DFT results

w-aluminium nitride, substitutional Tc on the Al site ($\mathrm{Tc_{Al}}$), charge +2, spin 1, about C3v symmetry, nucleus: Al with 4 N at 1.86 to 1.96 Å, 3.18 Å from the atom with the most spin, mean of 6 alike
functional: r²SCAN on HSE06 geometries
remark: the isotropic part lacks core polarization
isotropic component of the aluminum-27 hyperfine interaction: 9.41 MHz
²⁷Al anisotropic hyperfine constant b (A∥ = a + 2b): 1.27 MHz

α-aluminum(III) oxide, vacancy-Hf pair ($\mathrm{V_{O}}$–$\mathrm{Hf_{Al}}$), charge -2, spin 1/2, about C1 symmetry, nucleus: Al with 5 O at 1.85 to 2.13 Å, 2.59 Å from the atom with the most spin
functional: PBEsol on HSE06 geometries
remark: the isotropic part lacks core polarization
isotropic component of the aluminum-27 hyperfine interaction: 71.6 MHz
²⁷Al anisotropic hyperfine constant b (A∥ = a + 2b): 5.87 MHz